Computed values

crystal  symmetry  case  method  remark  result
the gas-phase ion-pair formation e⁻ + AlH(SiMe3) → AlH⁻ + SiMe3⁺ + e⁻  -  -  ωB97M-V//ωB97X-D3(BJ)  not checked against measurements  Eth (thermochemical, 0 K) 7.38 eV
gallium nitride  P63mc  Mg replacing Ga at an edge-type threading dislocation with an a-type Burgers vector, Burgers vector 1/3⟨11-20⟩, line along [0001], glide plane (1-100), core structure: 5/7 ring, one defect per 10.4 Å of line  r²SCAN  this method missed its lab check in Si; an atom probe ranks the edge and mixed cores the other way  defect–dislocation binding energy (>0 attractive), Fermi level 51% up the band gap, core charge 0, bulk charge -1 0.90 eV; defect–dislocation binding energy for q = 0, positive for attraction 2.03 eV; defect–dislocation binding energy for q = -1, positive for attraction 0.81 eV
HCOOH on W(110) bearing a (2×1) half layer of O at threefold sites  -  coverage 0.88 per nm², reacted: split into CH2O (on W) and O (on W), 1 C-O bond opened  vdW-DF2  not checked against measurements; other products may be lower  adsorption energy of the reacted state relative to the gas-phase molecule (negative if exothermic) -1.47 eV
single Ag adatom on Ru(0001), with a quarter layer of O in hcp hollows (2×2)  -  unreacted on the surface  GGA-PBEsol  the same calculation in r2SCAN+rVV10 missed its lab check  atomic binding energy to the surface, referenced to the atom in vacuum (positive if bound) 2.51 eV
reaction Ir(EtCp)(CO)2(g) → Ir(s) + 19/20 cyclo[C(CHCH3)CHCHCHCH](g) + 2 CO(g) + 7/20 CH4(g)  -  -  optB88-vdW//rev-vdW-DF2  this method missed its lab check, putting depositions too far uphill  reaction energy without zero-point or thermal corrections 1.87 eV; ΔG at 200 °C with each gas at 1 bar 0.02 eV; ΔG at 300 °C with each gas at 1 bar -0.32 eV; ΔG at 400 °C with each gas at 1 bar -0.66 eV
4H-silicon carbide  -  Mn(Si), at the h site of Si, total magnetic moment 4 μ_B for q = -1 and 5 μ_B for q = -2  r²SCAN  such energies were too low in their lab check  vertical optical emission energy, conduction band to defect, charge -1 before capture 0.32 eV; vertical photoionisation energy for electron release from charge state -2 0.96 eV; vertical emission energy for radiative capture of a hole by the defect in charge state -2 1.65 eV; vertical excitation energy from the VBM to the defect level, initial charge state -1 2.29 eV
the aqueous cleavage of the Si-H bond of Si(OSiH3)3-H (a cluster model of silicon's native oxide) by water (helped by NH3)  -  3 further explicit waters, etchant at 1 mol/L, associative path  ωB97M-V/SMD//B3LYP-D4  this method missed its lab check; the change with temperature is unreliable  activation free energy at 80 °C (largest rise from the reactants or any earlier minimum) 94.4 kJ/mol; log10(k_Eyring/s⁻¹) per bond at 80 °C with 1 mol/L etchant -1.1
wet-etch step in which F⁻(aq) cleaves the Si-Si bond of SiH2(OH)-Si(SiH3)(GeH3)2 (cluster model of SiGe)  -  3 additional explicit water molecules, 1 M etchant, associative mechanism  r²SCAN-D4/SMD//B3LYP-D4  this method missed its lab check  free energy of the pre-reaction complex with respect to the isolated reactants at 25 °C 17.0 kJ/mol; Gibbs free energy of the first transition state (Si-F bond formation) relative to the separated reactants at 25 °C 41.0 kJ/mol; Gibbs free energy at 25 °C of adduct intermediate Int1 referenced to the infinitely separated reactants 31.7 kJ/mol; Gibbs free energy ΔG at 25 °C of the second transition state, in which the Si–Si bond breaks, referenced to infinitely separated reactants 48.5 kJ/mol; ΔG(IM2) relative to isolated reactants (bond cleaved, new group on central atom, T = 25 °C) 17.2 kJ/mol; Gibbs free energy change at 25 °C from the isolated reactants to the third transition state (transfer of hydrogen) 12.0 kJ/mol
low-density amorphous InGaZnO4 (5.24 g/cm³)  -  In atom (neighbours O at 2.11, 2.14, 2.16, 2.17, 2.25 and 2.30 Å; nearest metal Zn at 3.06 Å; 2.96 Å from the defect) at interstitial H (charge 0; as H on metal; nearest metals Zn at 1.8 Å, In at 2.7 Å, In at 3.0 Å, Zn at 3.4 Å and Zn at 3.5 Å)  LAK on r²SCAN geometries  a learned potential made the glass; the isotropic part lacks core polarization; this form is never the stable one in HSE06  ¹¹⁵In isotropic hyperfine coupling constant -32.3 MHz; ¹¹⁵In hyperfine coupling tensor principal component (smallest in magnitude) -30.8 MHz; ¹¹⁵In hyperfine coupling tensor principal component (intermediate in magnitude) -32.2 MHz; ¹¹⁵In hyperfine coupling tensor principal component (largest in magnitude) -34.0 MHz
cation-codoped polar orthorhombic Hf0.5Zr0.5O2 containing In (12.5% of cation sites) and Ta (12.5% of cation sites)  -  zero stress, single Hf12Zr12In4Ta4O64 SQS, single domain, axis 1 ∥ long axis, axis 3 ∥ P (fluorite reference)  r²SCAN  not checked against measurements  C11 296 GPa; C22 381 GPa; C33 372 GPa; C23 124 GPa; C13 80 GPa; C12 117 GPa
hydrogenated amorphous silicon nitride (SiN:H) with 20% H (modelled as Si44N62H26)  -  one Ar atom, at one cell's bottleneck, in a ring of 8 Si and 8 N atoms, centred 1.36 Å from the nearest atom of the undisturbed glass, closest contact Ar to H 2.22 Å  r²SCAN+rVV10  not checked against measurements; the glass is a bond-switching model  overall permeation barrier along the optimal minimum-energy path (MEP) through the glass, referenced to the isolated gas species 2.63 eV; diffusion activation energy ED (maximum along the most favourable pathway through the glass, measured from the most stable site) 2.42 eV; zero-point vibrational energy correction to the permeation barrier height 0.03 eV
ZrO2, tetragonal, S.G. P42/nmc  -  film constrained in plane to the (101) net of the polar phase, biaxially strained by -1%, in its own energetically favored orientation  GGA-PBEsol  not checked against measurements  shortest axis of the pseudocubic unit cell 5.000 Å; middle pseudocubic lattice parameter 5.084 Å; longest pseudocubic lattice parameter 5.187 Å
atomic Zr adsorbed on Si-terminated ZrSi2(021) (axes c < a < b)  -  -  r²SCAN+rVV10//rev-vdW-DF2  the same calculation in rev-vdW-DF2 missed its lab check  ΔE_form vs. Zr(s) -0.54 eV
the gas-phase reaction SiH4 + HF → SiH3F + H2  -  -  transition-state theory on r²SCAN-D4//PBE0-D3(BJ)  not checked against measurements; the barrier from the reactants' complex may be much higher  common logarithm of the pseudo-unimolecular rate constant in s⁻¹ at 200 °C with the co-reactant at 100 Pa -8.3; common logarithm of the pseudo-unimolecular rate constant in s⁻¹ at 300 °C with the co-reactant at 100 Pa -6.1; common logarithm of the pseudo-unimolecular rate constant in s⁻¹ at 400 °C with the co-reactant at 100 Pa -4.6
La,F-codoped polar orthorhombic Hf0.5Zr0.5O2 (Pca2₁) with La on 6.25% of cation sites and F on 3.12% of anion sites  -  fully relaxed Hf15Zr15La2O62F2 supercell, one special quasi-random structure  HSE06 on r²SCAN+rVV10 geometries  not checked against measurements  calculated Eg (counting any defect levels) 5.67 eV
wz-GaN:Mg,Ti with 25% Mg and 25% Ti as percentages of all cation sites  -  fully relaxed Ga24Mg12Ti12N48 supercell, one special quasi-random structure  r²SCAN+rVV10  -  (Z*11 + Z*22)/2 of N, mean, with axis 3 along c -2.75 e; average Born effective charge of N along the c axis -2.89 e
β-Si3N4(0001) with 6.0 OH/nm² and 6.0 NH/nm²  -  reaction N-H* + Hf(NMe2)4 → N-Hf(NMe2)3* + HNMe2 (Hf(NMe2)4 = tetrakis(dimethylamido)hafnium) at a full inhibitor layer of (dimethylamino)trimethylsilane (bound by SiMe3(NMe2) + H* → SiC3H9* + C2H7N; 2.0 per nm²), 1.50 nm² periodic slab, gas held at 10 Pa  transition-state theory on optB88-vdW//r²SCAN+rVV10  not checked against measurements; from a constrained structure, not a true saddle; the final products' energy is unknown; the slab has a lower form; with estimated vibrations  log10 of the net rate per site in s⁻¹ at 150 °C, ignoring competing reactions -66.0; log10 of the net rate per site in s⁻¹ at 250 °C, ignoring competing reactions -53.9; log10 of the net rate per site in s⁻¹ at 350 °C, ignoring competing reactions -45.7
fluorinated (-111)-oriented slab of monoclinic ZrO2 with 18.0 × 10¹⁴ fluorine atoms per cm²  -  top Zr atom (originally bonded to already come out onto the surface, 6.4 Å from its site, and has 6 F) carrying 2 NMe2 (the surface has 2 F fewer), rebuilt surface structure, A_cell = 1.33 nm²  r²SCAN+rVV10  includes a rearrangement of the surface; the surface has many rebuilt forms, and lower ones may exist; the surface is metastable, as it has a lower form  atoms-in-molecules (AIM) Bader charge of Zr 2.52 e; total ligand charge from Bader analysis -0.86 e; outward movement of the Zr atom -0.52 Å; bond length from the Zr atom to its nearest bonded surface atom 2.18 Å; CN of Zr to the surface (remaining bonds, excluding ligands) 4
tetragonal (P42/nmc) ZrO2 with Ba on 3.12% of the cation sites and Nb on 6.25% of the cation sites  -  stress-free, one quasi-random Zr29Nb2BaO64 cell  HSE  not checked against measurements; the tetragonal cell is distorted, and is tetragonal only on average  calculated Eg (counting any defect levels) 4.87 eV
c-boron arsenide  -  Fe(i), charge state 0, 2 unpaired spins  r²SCAN + T-matrix and Boltzmann transport  this method missed its lab check; leaves out scattering by the defect's spin or reorientation  number density of defects degrading the 300 K lattice thermal conductivity by 10% 3.6e+17 per cm³; number density of defects degrading the 300 K lattice thermal conductivity by 50% 3.9e+18 per cm³
polar orthorhombic (Pca21) Hf0.5Zr0.5O2 with La on 6.25% of the cation sites and compensating vacancies on 1.56% of the O sites  -  (111) film at -1% biaxial strain, one quasi-random Hf15Zr15La2O63 cell  GGA-PBEsol  not checked against measurements  calculated Eg (counting any defect levels) 3.48 eV
2×1-reconstructed Si(001), otherwise Cl-terminated  -  reaction Cl* + H* → HCl(g) (recombinative desorption) at the two atoms of one dimer (Si-Cl and Si-H), in-plane supercell area 2.36 nm²  RPBE//r²SCAN+rVV10  r2SCAN+rVV10 missed its lab check on barriers; the saddle may be that of another motion  E_act 2.36 eV; reverse activation energy from the adsorbed products 0.10 eV; energetic span δE, max(Ej − Ei) with state j after state i, desorption included 2.37 eV
(10-14) NiCl2  -  reaction Ni* + 2 Cl* + CH4(g) → Ni vacancy + NiCl(CH3)(g) + HCl(g) at a top Ni atom (originally bonded to 5 Cl), 1.44 nm² slab cell  ωB97M-V//r²SCAN+rVV10  r2SCAN+rVV10 missed its lab check on which materials etch  ΔE_overall per atom removed 5.25 eV
ruthenium monosilicide  Pm-3m  Si(i), in an interstitial hole (non-split), lowest formation energy among the sites found  PBEsol + dilute-defect thermodynamics  not checked against measurements  apparent activation energy of defect formation at 300 °C in the perfectly stoichiometric compound 6.39 eV; apparent defect formation energy at 300 °C, 0.2 at.% excess Ru 7.24 eV; apparent defect formation energy at 300 °C, 0.2 at.% excess Si 5.55 eV